We ran a fit to the RPA's screening (on r2SCAN's bands) on Sr5Nb4O15 (space group P-3c1) and found that its screening parameter μ is 1.39 Å⁻¹.